Calculations on B on Si's site next to Mg on Si's site in 4H-SiC (P63mc) (4H polytype, charge -1, spin 1, on the quasi-cubic site of Si and the quasi-cubic site of Si, about C1 symmetry, nucleus: C with 1 B at 1.78 Å and 3 Si at 1.88 to 1.90 Å, 2.63 Å from the atom with the most spin) with DD-PBE0 on HSE06 geometries (remark: the ground state is unsure) yield an isotropic HFCC for ¹³C of 27.8 MHz, a b(¹³C) (where A∥ = a + 2b) of 4.93 MHz and a N↑ − N↓ in the atom's Voronoi cell of 0.101 electrons.